Computed values

crystal, case, functional, remark, result
a Ga vacancy with added H near the interface of amorphous SiO2 on β-Ga2O3(-201), 2.5 Å into the β-Ga2O3 from interface 1, HISS, one site in one model; a metastable level in HSE06; includes a wider rearrangement of the stack; the same calculation in HSE06 missed its lab check, transition level above valence band of β-Ga2O3 (0/-1) 3.31 eV
oxygen vacancy near the a-Al2O3/β-Ga2O3(-201) interface, "a-Al2O3 side, 1.1 Å from interface 1, site with 3 Al nearest neighbors", r2SCAN, one site in one model; a metastable level in HSE06; the same calculation in HSE06 missed its lab check, transition level above valence band of β-Ga2O3 (+1/0) 2.52 eV